Simulation summary

Within DFT-r2SCAN, Bi substituting for Hg in AgHg2GaSe4 (I-42m) (1 in 8) is found to have a lattice constant a of 6.138 Å, a lattice constant c of 11.86 Å, a mean distance from the doped site to its 4 nearest neighbours of 2.843 Å and a change in volume per atom of 2.595 %. Within DFT-r2SCAN, a Cl_C center (6-fold site) in rhombohedral aluminium carbide (sublattice concentration 1/21) is found to have a lattice constant a of 3.378 Å, a lattice constant c of 25.14 Å, a mean distance from the doped site to its 6 nearest neighbours of 2.647 Å and a change in volume per atom of 3.217 %. Within DFT-r2SCAN, a S_Si center in Mg₂Si (dimagnesium silicide) (Fm3̄m, no. 225) (sublattice concentration 1/16) is found to have a lattice constant a of 6.333 Å, a mean distance from the doped site to its 8 nearest neighbours of 2.834 Å and a change in volume per atom of -0.224 %. A Zr_V center in Nb₂VMo (F4̄3m, no. 216) (sublattice concentration 1/8) was studied in DFT-r2SCAN, where its lattice constant a equals 6.402 Å, its mean distance from the doped site to its 8 nearest neighbours equals 2.844 Å and its change in volume per atom equals 1.618 %. Within DFT-r2SCAN, a Zn_Al center in TiMo₆Al (Pm3̄, no. 200) (sublattice concentration 1/4) is found to have a lattice constant a of 4.986 Å, a mean distance from the doped site to its 12 nearest neighbours of 2.787 Å and a change in volume per atom of -0.180 %. Within DFT-r2SCAN, a Nb_Ta center in HfTaFe₄ (F4̄3m, no. 216) (dopant: Nb, 25%) is found to have a lattice constant a of 6.938 Å, a mean distance from the doped site to its 16 nearest neighbours of 2.912 Å and a change in volume per atom of 0.002 %. CsRbIn2O2 (Cm) was studied in DFT-r2SCAN, where its lattice constant a equals 14.13 Å, its lattice constant b equals 3.592 Å and its lattice constant c equals 6.562 Å. Within DFT-r2SCAN, a S_P center in rock-salt scandium monophosphide (sublattice concentration 1/27) is found to have a lattice constant a of 5.316 Å, a mean distance from the doped site to its 6 nearest neighbours of 2.691 Å and a change in volume per atom of -0.140 %.